compound & symmetry & case & theory & remark & result \\
\hline
lithium interstitial in amorphous ZnSnO3 & - & E_F = (E_VBM + E_CBM)/2 & DFT-r2SCAN & not checked against measurements; a learned potential made the glass & minimum-energy charge state q 1 e \\
S-phase Al2CuMg & - & r²SCAN meta-GGA geometry, axes labelled b, c, a from longest to shortest & DFT-PBEsol & - & ballistic conductance per unit area across the (111) plane 0.659 ×10¹⁵ S/m² \\
gaseous S2 & - & name: disulfur & r²SCAN-D4//ωB97X-D3(BJ) & this method's mean absolute error is over its lab check's limit & adiabatic electron affinity (EA_a) 1.52 eV \\
amorphous InGaZnO4 quenched at 3 K/ps & - & O atom (bonded to 1 In, 1 Ga and 2 Zn at 1.85 to 2.35 Å), defect-free, melt-quenched sample 7 & HSE06 on r²SCAN geometries & such values missed their lab check; a learned potential made the glass & C_Q(¹⁷O) -2.95 MHz \\
amorphous Na2Si2O5 & - & reaction Si-O + H2O → Si-OH + H-O of one molecule with one Si-O bond, at one 1.63 Å bond picked as typical, with the attacked Si bonded to 4 O, and the leaving O to 2 Si and 1 Na at angles of 117° and 122° to the bond & rev-vdW-DF2 on r²SCAN+rVV10 geometries & barely checked against measurements; a learned potential made the glass; other bonds change too; probably about 0.2 eV too low, to judge by coupled cluster on molecules; the search is unsure in glasses with a metal; the highest of 2 saddles; includes the molecule's move from another atom, where it may react more easily; a higher saddle may lie on the way & E_TS − E(lowest state of the molecule beside the bond) 2.11 eV \\
amorphous In-Zn-O with In:Zn = 1:3 & - & Zn atom (neighbours O at 1.91, 1.97, 2.04 and 2.41 Å; H at 1.81 Å; nearest metal Zn at 2.83 Å; 1.81 Å from the defect) at an O vacancy holding two H (charge +1; as two H on metals; the missing O was bonded to 1 In and 3 Zn; nearest metals In at 1.9 Å, Zn at 2.1 Å, Zn at 2.2 Å, Zn at 2.4 Å and In at 3.3 Å) & LAK on r²SCAN geometries & a learned potential made the glass; the structure isn't a minimum in HSE06; the isotropic part lacks core polarization; this form is never the stable one in HSE06 & ⁶⁷Zn Fermi contact coupling constant -52.9 MHz; zinc-67 principal hyperfine parameter A of smallest magnitude -41.6 MHz; intermediate-magnitude principal value of the ⁶⁷Zn hyperfine tensor -50.4 MHz; principal value of A(⁶⁷Zn) with the largest magnitude -66.7 MHz \\
the reaction cyclo[CCHCHCHCHCH]* + O* → cyclo[CCCHCHCHCH]* + OH* on Ir(211) & - & - & RPBE//rev-vdW-DF2 & - & barrier height from the separately adsorbed reactants 1.63 eV \\
vacant O site near the boundary between Al2O3 and Al0.25Ga0.75N(0001) & - & a-Al2O3/Al0.25Ga0.75N(000-1) N-face, interface 2, 1.7 Å into the a-Al2O3, site bonded to 3 Al & DFT-r2SCAN & one site in one model; a metastable level in HSE06; the defect moves or rebonds away from this site; the same calculation in HSE06 missed its lab check & (+1/0) charge transition level above the VBM of Al0.25Ga0.75N 1.52 eV \\
AlCl2F* on γ-TiAl(110) with Al termination & - & - & rev-vdW-DF2 & this method missed its lab check on binding energies & harmonic free energy of adsorption at 10 Pa and 200 °C -0.81 eV; harmonic free energy of adsorption at 10 Pa and 300 °C -0.54 eV; harmonic free energy of adsorption at 10 Pa and 400 °C -0.29 eV \\
tetragonal (P42/nmc) HfO2 with Gd on 3.12% of the cation sites and Ta on 3.12% of the cation sites & - & stress-free, one quasi-random Hf30GdTaO64 cell & DFT (LDA) & the same calculation in r2SCAN+rVV10 missed its lab check & energy difference from the polar Pca2_1 phase, E − E(Pca2_1) 60.2 meV per formula unit \\
gas-phase dissociative electron attachment e⁻ + HfCp2Cl → HfCp2 + Cl⁻ & - & - & PBE0-D3(BJ)//ωB97X-D3(BJ) & not checked against measurements; a ground state's spin is unsure & thermodynamic energy threshold E_thr at 0 K 1.85 eV \\
clean (110) surface of W & - & reaction MoO2Cl2 → MoO2Cl* + Cl* (dissociative adsorption), 1.13 nm² supercell & r²SCAN+rVV10 & not checked against measurements & energy of the product relative to the separated reactants -5.13 eV; reaction energy relative to the separated reactants, product at the best site found -5.66 eV \\
iodine transfer from adsorbed SiCl2I2 to the Si-terminated (10-11) surface of hexagonal MoSi2 to form adsorbed SiCl2I & - & - & r²SCAN+rVV10//rev-vdW-DF2 & not checked against measurements; the surface itself rearranges & ΔE_rxn (species adsorbed separately) -1.56 eV \\
Ni1 Si2 & Fm-3m, #225 & (111) facet, outer planes as cut: Ni/Si/Si/Ni at depths of 0.0/0.8/2.4/3.1 Å & rev-vdW-DF2 & not checked against measurements; in this method the crystal is unstable against its neighbouring phases & γ_surf (at mid-range chemical potentials) 2.04 J m⁻²; γ_surf (Si-poor limit) 2.05 J m⁻²; γ_surf (Si-rich limit) 2.03 J m⁻² \\
wurtzite GaN & P63mc, #186 & titanium at an interstitial site, charge +3, spin 1/2, about Cs symmetry, nucleus: N with 1 Ti at 1.83 Å and 3 Ga at 1.98 to 2.05 Å, 1.83 Å from the atom with the most spin & DD-PBE0 on HSE06 geometries & - & a_iso(¹⁴N) -4.05 MHz; ¹⁴N dipolar HFCC A_dip (A∥ = A_iso + 2A_dip) 0.77 MHz; ¹⁴N nuclear quadrupole coupling constant -1.89 MHz; Voronoi spin population of the atom -0.027 electrons \\
amorphous Hf2Si2O5N2 & - & reaction Hf-N + HF → Hf-F + H-N of one molecule with one Hf-N bond, at one 2.09 Å bond picked for a low transition state, with the attacked Hf bonded to 3 O and 3 N, and the leaving N to 1 Si and 2 Hf at angles of 111° and 122° to the bond & r²SCAN+rVV10 & a learned potential made the glass; other bonds change too; the molecule falls apart with no barrier; the attacked bond doesn't fully break & ZPE correction to the reaction energy (from the gas-phase molecule and pristine glass) 0.13 eV \\
the reaction cyclo[C(CHCH3)CHCHCHCHCH]* + O* → cyclo[C(CHCH2)CHCHCHCHCH]* + OH* on Ru(10-11) & - & - & rev-vdW-DF2 & this method missed its lab check & barrier height from the separately adsorbed reactants 1.25 eV \\
SiO2 on Si3N4 & - & N atom (bonded to 4 Si at 1.82 to 1.89 Å; 4.4 Å from the defect's centre; 1.7 Å into the amorphous Si3N4 from the interface) at an O vacancy (charge +2; 1.4 Å into the amorphous SiO2 from the interface) in a stack & DFT-HSE06 & one small model of the interface & q_IAO(N) in the ground state -1.07 e \\
wurtzite InN & P63mc, #186 & phosphorus at an interstitial site & DD-RSH-CAM & a lower state may be missing; this method missed its lab check & q_min (lowest stable charge state) 0.00 e \\
magnesium-doped HfO2, monoclinic P21/c polymorph, 3.12% cation-site substitution, 1.56% of O sites vacant as compensation & - & ε_xx = ε_yy = +1% referred to the polar phase's (001) plane, this phase's own lowest-energy orientation, one SQS realization, Hf31MgO63 & r²SCAN+rVV10 & not checked against measurements & calculated band gap (counting any defect levels) 4.47 eV \\
model SiOCH: methylated a-SiO2, 2.8 Si-CH3 nm⁻², 1.4 OH nm⁻² & - & reaction O-H* + Ru(EtCp)2 → O-Ru(EtCp)* + EtCpH (Ru(EtCp)2 = bis(ethylcyclopentadienyl)ruthenium) at a full inhibitor layer of (tert-butyl)(dimethylamino)dimethylsilane (bound by SiMe2(tBu)(NMe2) + H* → SiC6H15* + C2H7N; 0.7 per nm²), surface cell area 1.45 nm² & rev-vdW-DF2//r²SCAN+rVV10 & not checked against measurements; one patch of a glass that a learned potential made; the slab may have a lower form & transition-state energy relative to the separated reactants 1.85 eV; surface reaction barrier starting from the adsorbed state 2.60 eV; shift of the transition-state energy by the inhibitor, inhibited less uninhibited surface, each at its best site 0.64 eV; ΔE_rxn (separated reactants → adsorbed products) 1.04 eV; overall energy change of reaction from isolated reactants to isolated products 2.48 eV \\
reaction MoOCl4(g) + 2 H2(g) → Mo(s) + 1/2 O2(g) + 4 HCl(g) & - & - & ωB97M-V with measured sublimation enthalpies & this method missed its lab check & ΔH(298 K) of reaction 1.20 eV \\
zincblende GaAs & - & antimony atom occupying a gallium lattice site, q = +2 & DFT-r2SCAN & - & d(Sb–As) for the 4 closest As atoms 2.62 angstrom; radial force constant k_r between Sb and each of its 4 nearest As neighbours 6.1 eV/Å² \\
bare Co(0001) & - & reaction Hf(NMe2)4 → Hf(NMe2)3* + NMe2* (Hf(NMe2)4 = tetrakis(dimethylamido)hafnium) at a full inhibitor layer of acetylacetone (enol) (bound by Hacac → C5H7O2* + ½ H2; 2.7 per nm²), less one molecule per cell,, 1.47 nm² cell & r²SCAN+rVV10 & an unconfirmed saddle; the inhibitors move aside, over an unknown barrier & transition-state Hf–N distance (reacting atoms) 3.51 angstrom; transition-state Hf–Co distance (reacting atoms) 4.14 angstrom; transition-state N–Co distance (reacting atoms) 2.60 angstrom \\